crystal	method	remark	coordination bond length Re-Br, central atom to ligand [Å]	IAO partial charge of the central Re atom [e]	QTAIM atomic charge q(Re) at the central atom [e]
gaseous ReBr	PBE0-D3(BJ)	a ground state's spin is unsure	2.319	0.25	0.39